Computed values

formula, space group, system, method, result, lab value
CaRuO₃ (calcium ruthenium oxide), Cmcm, -, r2SCAN, crystallographic density Dx 5.63 g cm⁻³; formation energy with respect to competing phases -26 meV atom⁻¹; energy of cohesion 5.45 eV atom⁻¹, -
Rh-Pb compound RhPb₂, Fddd, -, r2SCAN, crystallographic density Dx 12.73 g cm⁻³; formation energy with respect to competing phases 30 meV atom⁻¹; energy of cohesion 3.78 eV atom⁻¹; total DOS at the Fermi energy 0.60 per eV per atom, -
tetragonal Tl₃PbBr₅, -, -, r²SCAN+rVV10, crystallographic density Dx 7.00 g cm⁻³; formation energy with respect to competing phases 7 meV atom⁻¹; energy of cohesion 2.95 eV atom⁻¹, "Tl3PbBr5 (orthorhombic, P212121): density = 6.8 g/cm³"
ReMn6Ge, Fm-3m, -, r2SCAN, crystallographic density Dx 8.87 g cm⁻³; energy of cohesion 3.84 eV atom⁻¹; total DOS at the Fermi energy 0.803 per eV per atom, -
Cu2Sb-type MnAlGe, -, -, PBEsol, crystallographic density Dx 5.95 g cm⁻³; total DOS at the Fermi energy 0.60 per eV per atom, density = 5.65 g/cm³ (tetragonal)
CuSi₄P₃, Cm, -, r2SCAN, crystallographic density Dx 3.03 g cm⁻³; energy of cohesion 4.28 eV atom⁻¹; total DOS at the Fermi energy 0.105 per eV per atom, -
MgMnSe₂ (magnesium manganese selenide), Pna2₁, -, r²SCAN+rVV10, crystallographic density Dx 3.88 g cm⁻³; formation energy with respect to competing phases 28 meV atom⁻¹; energy of cohesion 3.84 eV atom⁻¹, -
Ni₂Te (nickel telluride), P4/nmm, -, PBE, crystallographic density Dx 8.93 g cm⁻³; formation energy with respect to competing phases 77 meV atom⁻¹; energy of cohesion 4.04 eV atom⁻¹; total DOS at the Fermi energy 0.81 per eV per atom, -
MgSO₄·4H₂O, P1, -, r²SCAN+rVV10, crystallographic density Dx 2.10 g cm⁻³; formation energy with respect to competing phases 16 meV atom⁻¹; energy of cohesion 4.02 eV atom⁻¹, "MgSO4(H2O)4 (leonhardtite (starkeyite), P21/c): density = 2.01 g/cm³"
ClF₅, I4, -, r²SCAN+rVV10, crystallographic density Dx 2.75 g cm⁻³; formation energy with respect to competing phases -198 meV atom⁻¹; energy of cohesion 1.68 eV atom⁻¹, -
Rb₂Li₃InTe₄ (rubidium lithium indium telluride), C222, -, PBE, crystallographic density Dx 4.12 g cm⁻³; formation energy with respect to competing phases -26 meV atom⁻¹; energy of cohesion 2.78 eV atom⁻¹, -
SrHgPb, P63mc, -, r2SCAN, crystallographic density Dx 8.99 g cm⁻³; formation energy with respect to competing phases -42 meV atom⁻¹; energy of cohesion 2.28 eV atom⁻¹; total DOS at the Fermi energy 0.12 per eV per atom, -
K₃FeBrF₅, P4/m, -, r²SCAN+U, crystallographic density Dx 2.95 g cm⁻³; formation energy with respect to competing phases 169 meV atom⁻¹, -
Mn(NH3)S, P-1, -, r²SCAN+rVV10, crystallographic density Dx 2.31 g cm⁻³; energy of cohesion 3.67 eV atom⁻¹, -
LiCu2AsSe4, I-4, -, r2SCAN, crystallographic density Dx 4.97 g cm⁻³; formation energy with respect to competing phases 21 meV atom⁻¹; energy of cohesion 3.19 eV atom⁻¹, -
cubic LaCoO3, Pm-3m, -, r2SCAN, crystallographic density Dx 7.31 g cm⁻³; energy of cohesion 5.91 eV atom⁻¹, "LaCoO3 (perovskite, R-3c): density = 7.3 g/cm³ (from unit-cell volume)"
Ni₂RuSe₆ (nickel ruthenium selenide), Pca2₁, -, r2SCAN, crystallographic density Dx 7.07 g cm⁻³; formation energy with respect to competing phases 5 meV atom⁻¹; energy of cohesion 3.81 eV atom⁻¹; total DOS at the Fermi energy 0.02 per eV per atom, -
PdReCl₆ (palladium rhenium chloride), P3̄1c, -, r²SCAN+rVV10, crystallographic density Dx 4.40 g cm⁻³; formation energy with respect to competing phases -3 meV atom⁻¹; energy of cohesion 3.37 eV atom⁻¹, -
RbFeO₂ (rubidium iron oxide), Pna2₁, -, r2SCAN, crystallographic density Dx 4.20 g cm⁻³; formation energy with respect to competing phases -121 meV atom⁻¹; energy of cohesion 4.56 eV atom⁻¹, -
RbCdHfF₇ (rubidium cadmium hafnium fluoride), Cmcm, -, r2SCAN, crystallographic density Dx 5.28 g cm⁻³; formation energy with respect to competing phases -4 meV atom⁻¹; energy of cohesion 4.89 eV atom⁻¹, -
RbFeMo2O8, P-3, -, r²SCAN+U, crystallographic density Dx 3.72 g cm⁻³, -
SrFe₂O₄ (strontium iron oxide), Cmmm, -, r²SCAN+U, crystallographic density Dx 4.90 g cm⁻³; formation energy with respect to competing phases 116 meV atom⁻¹, -
Rb₃I (rubidium iodide), Pm3̄m, -, rev-vdW-DF2, crystallographic density Dx 1.67 g cm⁻³; formation energy with respect to competing phases 200 meV atom⁻¹; total DOS at the Fermi energy 0.74 per eV per atom, -
AgBiSCl2, Cmcm, -, vdW-DF3-opt2, crystallographic density Dx 5.85 g cm⁻³; formation energy with respect to competing phases -33 meV atom⁻¹, -
monoclinic CuF₂, P2₁/c, -, PBEsol, crystallographic density Dx 4.90 g cm⁻³, density = 4.85 g/cm³
LiMgNi6C2, Fm-3m, -, PBE, crystallographic density Dx 6.22 g cm⁻³; formation energy with respect to competing phases -16 meV atom⁻¹; energy of cohesion 4.83 eV atom⁻¹; total DOS at the Fermi energy 0.73 per eV per atom, -
Fe₂S₃ (iron sulfide), R3̄c, -, r2SCAN, crystallographic density Dx 4.07 g cm⁻³; formation energy with respect to competing phases 67 meV atom⁻¹; energy of cohesion 4.11 eV atom⁻¹, Fe2S3 (phase not stated): density = 4.3 g/cm³ (given as specific gravity)
BeSi(PO₄)₂, C2, -, r2SCAN, crystallographic density Dx 2.55 g cm⁻³; formation energy with respect to competing phases -4 meV atom⁻¹; energy of cohesion 5.80 eV atom⁻¹, -
Cs₃Au₃Sb₂ (cesium gold antimonide), Cccm, -, r2SCAN, crystallographic density Dx 6.31 g cm⁻³; formation energy with respect to competing phases 29 meV atom⁻¹; energy of cohesion 2.73 eV atom⁻¹, -
LuNi₂B₂ (lutetium nickel boride), I4/mmm, non-spin-polarized, r2SCAN, crystallographic density Dx 9.73 g cm⁻³; energy of cohesion 5.75 eV atom⁻¹; total DOS at the Fermi energy 0.73 per eV per atom, -
La-Rh-Sn compound LaRhSn₂, Cmcm, -, r2SCAN, crystallographic density Dx 7.98 g cm⁻³; formation energy with respect to competing phases -16 meV atom⁻¹; energy of cohesion 4.82 eV atom⁻¹; total DOS at the Fermi energy 0.45 per eV per atom, -
regular Heusler Fe₂CoGa, -, -, PBE, crystallographic density Dx 8.32 g cm⁻³; formation energy with respect to competing phases 136 meV atom⁻¹; energy of cohesion 4.41 eV atom⁻¹; total DOS at the Fermi energy 1.10 per eV per atom, -